Calculated properties

| formula | symmetry | case | functional | result |
|---|---|---|---|---|
| Be2Si8C9 | P-4m2, tetragonal | - | DFT (r2SCAN) | net spin moment 0.0 μB/atom |
| RhGa3Zn2O8 | R-3m, rhombohedral | carriers: electrons | full matrix elements in PBEsol, on HSE06's bands | electron mobility calculated with full electron–phonon matrix elements 240 cm² V⁻¹ s⁻¹ |
| Ni2LuO4 | Fd-3m, cubic | - | DFT (r2SCAN) | maximum local magnetic moment 1.33 μB; μ_0M_s 0.45 T; absolute value of the spin polarization at E_F 100 %; energetic preference for ferromagnetism over the lowest-lying alternative ordering 16 meV per magnetic atom |
| L1₁-ordered CuPt | - | - | DFT (r2SCAN) | cell volume per atom 14 Å3/atom |
| K3C4S | R-3m, rhombohedral | - | r2SCAN+rVV10 | density 1.73 g/cm3; energy above the convex hull of competing phases 54 meV atom⁻¹; cohesive energy of the solid 5.03 eV/atom; N(E_F) 0.17 per eV per atom |
| MoHf (310) | Pm-3m, cubic | - | DFT (r2SCAN) | electron work function 3.6 eV |
| OsYSi3 | I4mm, tetragonal | - | DFT (PBEsol) | density 7.12 g/cm3; energy above the convex hull of competing phases 40 meV atom⁻¹; N(E_F) 0.37 per eV per atom |
| Si16BC14N | Pmm2, orthorhombic | - | DFT (r2SCAN) | cell volume per atom 10 Å3/atom |